Computed values

formula, system, functional, remark, result
Si-terminated C49-TiSi₂(021) slab (cell edges a < c < b) with adsorbed HCl, -, detailed balance with unit sticking on optB88-vdW//rev-vdW-DF2, the same calculation in rev-vdW-DF2 missed its lab check on binding energies, log10(k_des/s⁻¹) at 200 °C 11.5; log10(k_des/s⁻¹) at 300 °C 11.9; log10(k_des/s⁻¹) at 400 °C 12.2
alpha-Al₂O₃, "oxygen–oxygen defect pair (Oᵢ–Oᵢ), most favourable atomic arrangement for each defect charge", DD-r2SCAN, the supercell may bias an open shell's anisotropy; not checked against measurements, "min eig(P_ij), elastic dipole tensor, q = +1, E_F − E_VBM = 0 (positive for expansion) 27.5 eV; middle eigenvalue of the elastic dipole tensor, charge state +1, E_F at the valence band maximum (positive for lattice expansion) 32.1 eV; highest elastic dipole principal value for the defect with charge +1, Fermi level at the top of the valence band (expansion positive) 42.2 eV"